Computed values

Hf(NO3)4 adsorbed on a full inhibitor layer of acetic acid (bound by AcOH + OH* → C2H3O2* + H2O; 6.7 per nm²), less one molecule per cell, on amorphous HfO2 surface bearing 6.7 OH groups per nm² (1.19 nm² cell, gas at 10 Pa) was studied in transition-state theory on r²SCAN+rVV10 (remark: not checked against measurements; one patch of a glass that a learned potential made; with estimated vibrations), where its log10 of the equilibrium fractional coverage by the intact molecule, ignoring reactions (250 °C) equals -1.6. MoO2Br2 adsorbed on a full inhibitor layer of (dimethylamino)trimethylsilane (bound by SiMe3(NMe2) → SiC5H14N* + ½ H2; 2.0 per nm²) on pristine W(110) (1.48 nm² cell, gas at 10 Pa) was studied in transition-state theory on optB88-vdW//r²SCAN+rVV10 (remark: not checked against measurements; with estimated vibrations), where its log10 of the equilibrium fractional coverage by the intact molecule, ignoring reactions (400 °C) equals 0.0. Within transition-state theory on r²SCAN+rVV10, H2 adsorbed on a full inhibitor layer of butyltrihydroxysilane (bound by Si(nBu)(OH)3 → SiC4H11O3* + H*; 2.8 per nm²) on amorphous SiO2 with a methylated surface, used as a model of SiOCH, having 2.8 Si-CH3 and 1.4 OH per square nanometer (1.45 nm² cell, gas at 10 Pa) (remark: this method missed its lab check on layers' densities and losses; one patch of a glass that a learned potential made; the slab may have a lower form) is found to have a log10 of the equilibrium fractional coverage by the intact molecule, ignoring reactions (250 °C) of -7.1. Mo(CO)6 adsorbed on a full inhibitor layer of 3-hexyne (bound by hexyne → C6H9* + ½ H2; 2.8 per nm²), less one molecule per cell, on bare TiN(100) (1.78 nm² cell, gas at 10 Pa) was studied in transition-state theory on r²SCAN+rVV10 (remark: not checked against measurements; with estimated vibrations), where its log10 of the equilibrium fractional coverage by the intact molecule, ignoring reactions (250 °C) equals -5.3. MoCl5 adsorbed on a full inhibitor layer of (dimethylamino)dimethyl(3,3,3-trifluoropropyl)silane (bound by SiMe2(C2H4CF3)(NMe2) + H* → SiC5H10F3* + C2H7N; 1.8 per nm²) on amorphous Al2O3 surface bearing 7.2 OH groups per nm² (1.11 nm² cell, gas at 10 Pa) was studied in transition-state theory on HSE06-D3(BJ)//r²SCAN+rVV10 (remark: not checked against measurements; one patch of a glass that a learned potential made; the slab has a lower form; with estimated vibrations), where its log10 of the equilibrium fractional coverage by the intact molecule, ignoring reactions (400 °C) equals -9.0. Tricarbonyl(trimethylenemethane)ruthenium adsorbed on NH2/H-terminated Si(100)-(2×1) (one of each per dimer, all NH2 on the same side of the dimer row) (1.18 nm² cell, gas at 10 Pa) was studied in transition-state theory on optB88-vdW//r²SCAN+rVV10 (remark: not checked against measurements), where its log10 of the equilibrium fractional coverage by the intact molecule, ignoring reactions (250 °C) equals -7.8. (tert-butylimido)tris(dimethylamido)tantalum adsorbed on a full inhibitor layer of butanethiol (bound by BuSH → C4H9S* + ½ H2; 5.7 per nm²), less one molecule per cell, on pristine Ru(0001) (1.57 nm² cell, gas at 10 Pa) was studied in transition-state theory on optB88-vdW//r²SCAN+rVV10 (remark: not checked against measurements; with estimated vibrations), where its log10 of the equilibrium fractional coverage by the intact molecule, ignoring reactions (250 °C) equals -6.9. RuO4 adsorbed on a full inhibitor layer of isopropanol (bound by iPrOH → C3H7O* + ½ H2; 3.4 per nm²), less one molecule per cell, on bare Cu(111) (1.48 nm² cell, gas at 10 Pa) was studied in transition-state theory on optB88-vdW//r²SCAN+rVV10 (remark: not checked against measurements; the inhibitors move aside, over an unknown barrier; with estimated vibrations), where its log10 of the equilibrium fractional coverage by the intact molecule, ignoring reactions (250 °C) equals 0.0. Within transition-state theory on rev-vdW-DF2//r²SCAN+rVV10, MoO2Cl2 adsorbed on a full inhibitor layer of benzoic acid (bound by PhCOOH → C7H5O2* + ½ H2; 2.0 per nm²) on pristine Mo(110) (1.54 nm² cell, gas at 10 Pa) (remark: not checked against measurements; with estimated vibrations) is found to have a log10 of the equilibrium fractional coverage by the intact molecule, ignoring reactions (400 °C) of -0.4. MoOF4 adsorbed on bare cubic TaN(100), distorted (1.54 nm² cell, gas at 10 Pa) was studied in transition-state theory on r²SCAN+rVV10 (remark: not checked against measurements; a structure isn't fully relaxed; the ideal slab's distortion is peculiar to this cell), where its log10 of the equilibrium fractional coverage by the intact molecule, ignoring reactions (250 °C) equals 0.0.